First-principles data

Compound & Case & Theory & Remark & Reaction threshold energy from thermochemistry at 0 K [eV] \\
\hline
the gas-phase dissociative electron attachment e⁻ + ZrCl(OMe) → ZrCl⁻ + OCH3 & - & r2SCAN-D4//ωB97X-D3(BJ) & not checked against measurements; a ground state's spin is unsure & 4.09 \\
gas-phase dissociative electron attachment e⁻ + SbEt → Sb + C2H5⁻ & - & ωB97M-V//ωB97X-D3(BJ) & not checked against measurements & 2.19 \\
gas-phase dissociative ionization e⁻ + Si(nBu)F2 → SiF2⁺ + nBu + 2 e⁻ & - & PBE0-D3(BJ)//ωB97X-D3(BJ) & not checked against measurements & 12.40 \\
the gas-phase dissociative ionization e⁻ + CoMe2 → CoMe⁺ + CH3 + 2 e⁻ & - & B2GP-PLYP-D3(BJ)//ωB97X-D3(BJ) & not checked against measurements & 9.59 \\
dissociative ionization of gaseous AlCl2Br into AlClBr + Cl⁺ + 2 e⁻ by electron impact & - & r2SCAN-D4//ωB97X-D3(BJ) & not checked against measurements & 17.85 \\
dissociative electron attachment to gas-phase SnBrI yielding SnBr⁻ + I & - & ωB97M-V//ωB97X-D3(BJ) & not checked against measurements & 1.19 \\
the gas-phase dissociative electron attachment e⁻ + Ru(CO)3(PH3) → Ru(CO)3⁻ + PH3 & - & PBE0-D3(BJ)//ωB97X-D3(BJ) & not checked against measurements & -0.19 \\
gas-phase ion-pair formation e⁻ + ZnEt(NHtBu) → ZnEt⁻ + NHtBu⁺ (rearranged) + e⁻ & - & B2GP-PLYP-D3(BJ)//ωB97X-D3(BJ) & not checked against measurements & 7.52 \\
dissociative electron attachment to gas-phase SiF$_2$(NH$_2$)$_2$ forming NH$_2$⁻ and SiF$_2$(NH$_2$) & - & r2SCAN-D4//ωB97X-D3(BJ) & not checked against measurements & 4.19 \\
gas-phase dissociative ionization e⁻ + MoO(acac)2 → Mo(acac)2⁺ + O + 2 e⁻ & acac: acetylacetonato & B2GP-PLYP-D3(BJ)//ωB97X-D3(BJ) & not checked against measurements & 12.13 \\
gas-phase dissociative ionization e⁻ + WOCl4(OMe2) → WOCl4⁺ + Me2O + 2 e⁻ & - & PBE0-D3(BJ)//ωB97X-D3(BJ) & not checked against measurements & 10.89 \\
gas-phase dissociative electron attachment e⁻ + Hthd → (CH3)3CC(OH)CHCO + tBu⁻ & parent molecule: 2,2,6,6-tetramethyl-3,5-heptanedione (enol) & B2GP-PLYP-D3(BJ)//ωB97X-D3(BJ) & not checked against measurements & 3.64 \\
the gas-phase dissociative electron attachment e⁻ + Rh(CO)(CNMe) → Rh(CO)⁻ + CNMe & CNMe: methyl isocyanide & ωB97M-V//ωB97X-D3(BJ) & not checked against measurements; unsure, as CCSD(T) disagrees & 0.81 \\
Ni(CO)$_2$(N$_2$)⁺ + CO + 2e⁻ channel in electron ionization of gas-phase Ni(CO)$_3$(N$_2$) & - & PBE0-D3(BJ)//ωB97X-D3(BJ) & not checked against measurements; the double hybrid and the other functionals disagree & 8.64 \\
dissociative (e,2e) reaction of gas-phase NbH$_5$ leading to atomic H and rearranged NbH$_4$⁺ & - & CCSD(T)//ωB97X-D3(BJ) & not checked against measurements & 10.16 \\
gas-phase ion-pair production with cation rearrangement (e⁻ + TiH$_3$ → TiH$_2$⁺ + H⁻ + e⁻) & - & CCSD(T)//ωB97X-D3(BJ) & not checked against measurements & 9.04 \\